Simulation summary

HP2-SiS2, at 600 kelvin
functional: r²SCAN
κ_L: 1.7 W/(m K)
lattice thermal conductivity κ_pure of isotopically pure material: 1.7 W/(m K)
κ_ph with boundary scattering for 100 nm grains: 1.4 W/(m K)
phononic thermal diffusivity: 1.0 mm²/s
constant-volume heat capacity: 1.72 MJ/(m³ K)
heat-capacity-weighted anharmonic linewidth (% of frequency): 1.7

tavorite LiCo(SO4)F, at 600 kelvin
functional: r²SCAN+U
lattice thermal conductivity along the a axis: 1.8 W/(m K)
lattice thermal conductivity κ_l in the b direction: 2.0 W/(m K)
lattice part of the thermal conductivity along c: 1.6 W/(m K)